Computed values

compound & system & theory & remark & relative energy of the reversed state (initial state = 0, dopants not redistributed) [meV per formula unit] & spontaneous polarization P$_{s}$ (half the switched charge along c) [μC/cm²] \\
\hline
polar orthorhombic (Pca21) HfO2 with Mg on 3.12% of the cation sites and Mo on 3.12% of the cation sites & stress-free, one quasi-random Hf30MgMoO64 cell, uniform polarization reversal with the polar and spacer layers swapping roles & r²SCAN+rVV10 & not checked against measurements & -1.1 & 53.4 \\